an unsupported 2-cation-layer (111) slab cleaved from ferroelectric o-HfO2 (Pca21) (polar axis c, bare) was studied in r2SCAN+rVV10 (remark: not checked against measurements), where its effective CN in cation plane 1, counted from the surface toward which the polarization points equals 5.6 and its effective CN in cation plane 2, counted from the surface toward which the polarization points equals 5.7.
a free-standing (101) film of 4 cation layers cut from polar orthorhombic (Pca21) ZrO2 (polar axis c, with 1 × (OH⁻ added on the positive face and H⁺ added on the negative face) per 37 Å² cell) was studied in r2SCAN+rVV10 (remark: not checked against measurements), where its effective CN in cation plane 1, counted from the surface toward which the polarization points equals 5.2, its effective CN in cation plane 2, counted from the surface toward which the polarization points equals 6.7, its effective CN in cation plane 3, counted from the surface toward which the polarization points equals 6.6 and its effective CN in cation plane 4, counted from the surface toward which the polarization points equals 5.0.